Calculated properties

With r2SCAN+U, we obtain for tetragonal TiNbO4 in I41md a formation energy relative to the convex hull of 0.0 meV per atom and a mass per unit volume of 4.97 g/cm^3. Calculations on Hf6NiSn2 in P-62m with r²SCAN yield a L* of 76, a CIELAB a* of 0.00, a CIELAB b* of 5 and a C* of 5. With r²SCAN, we obtain for orthorhombic La2ScGe2 in Immm a total magnetic moment per atom of 0.0 Bohr magnetons per atom. With r²SCAN, we obtain for Cu3VO6 in Cmc21 a mean Bader atomic volume of copper of 10.6 Å^3, a mean Bader atomic volume of vanadium of 7.7 Å^3 and a mean Bader atomic volume of oxygen of 14.2 Å^3. Calculations on Y2Ni3CuP4 in P-4m2 with r²SCAN yield a bulk elastic modulus of 145 GPa. Calculations on triclinic SrZnMn(PO4)2 in P-1 with r2SCAN+U yield a bulk elastic modulus of 84 GPa. With r2SCAN shifted to the HSE06 gap, we obtain for Eu2Si2O7 in P21/c a refractive index along the b axis at 589 nm of 1.99, a 589 nm refractive index for polarization 6° off the c-axis of 1.99 and a refractive index n for 589 nm light polarised nearly normal to the b–c plane of 2.14. With r2SCAN+rVV10, we obtain for orthorhombic Cs2KScSb2 in Ibam a size of the K NMR quadrupolar coupling CQ of 4.52 MHz, a highest ν_NQR(K) of 2.30 MHz, an electric field gradient Vzz at Sc of -1.93 ×10²¹ V/m², a Sc-site field-gradient asymmetry parameter of 0.03, a size of the Sc NMR quadrupolar coupling CQ of 10.3 MHz and a highest ν_NQR(Sc) of 2.20 MHz. With r²SCAN, we obtain for tetragonal Nb3Ru4Zn in I4/mmm a Nb 4d electron count per atom (filled states) of 4.0, an occupied Nb 4d band center relative to the Fermi level of -3.56 eV, a Ru 4d electron count per atom (filled states) of 7.3, an occupied Ru 4d band center relative to the Fermi level of -3.31 eV, a Zn 3d electron count per atom (filled states) of 10 and an occupied Zn 3d band center relative to the Fermi level of -7.48 eV. Calculations on orthorhombic AgSe2O5 in Pbcn with r²SCAN yield a total magnetic moment per atom of 0.0 Bohr magnetons per atom. Calculations on monoclinic K3Cu2NiF9 in C2 with r2SCAN+U yield a K 3p electron count per atom (filled states) of 6.0, a VBM-referenced center of mass of the occupied K 3p partial DOS of -11.05 eV, a Cu 3d electron count per atom (filled states) of 9.1, a VBM-referenced center of mass of the occupied Cu 3d partial DOS of -3.20 eV, a Ni 3d electron count per atom (filled states) of 8.1 and a VBM-referenced center of mass of the occupied Ni 3d partial DOS of -2.11 eV. Calculations on the 197Au Mössbauer spectrum of Sr3AuN in Pm-3m with r2SCAN+rVV10 yield a quadrupole splitting ΔEQ of Au of 0.00 mm/s. Calculations on monoclinic Mo4Rh3Ir2 in C2/m with r²SCAN yield a D(EF) with spin-orbit interaction of 0.67 per eV per atom. With HSE06, we obtain for tetragonal Ba2SeF2 in I4/mmm a calculated minimum direct band gap of 3.84 eV, a calculated E_gap with SO coupling of 3.70 eV and a calculated SOC-corrected minimum direct gap of 3.70 eV. With r²SCAN, we obtain for cubic LaScGa2 in Fm-3m a Ga 4s electron count per atom (filled states) of 1.2, an occupied Ga 4s band center relative to the Fermi level of -6.10 eV, a Ga 4p electron count per atom (filled states) of 2.1 and an occupied Ga 4p band center relative to the Fermi level of -1.92 eV. Calculations on tetragonal CaIn3 in I4/mmm with r²SCAN yield an interband contribution to ε2 at 0.5 eV of 61, an interband contribution to ε2 at 0.75 eV of 49, an interband contribution to ε2 at 1 eV of 43, an interband contribution to ε2 at 1.25 eV of 44, an interband contribution to ε2 at 1.5 eV of 33 and an interband contribution to ε2 at 2 eV of 16.